Calculated properties

trigonal Te (P3121), (0001) surface, 15.9 Å film by LDA => surface energy γ 0.6 J/m²
CdInAlO4 (R3m, #160), V_Al^{0}, vs. pure elements, 28 atoms/cell by PET-OMat-S+D3(BJ) (machine-learned potential) => ΔEf 11.6 eV
LiGaS2 (P-3m1, #164), Br_S, 1 of 18 replaced by PBEsol => substitutional energy 0.2 eV
In5GaPSb5 (Cm, #8) by PBE => mean atomic volume 34 Å^3/atom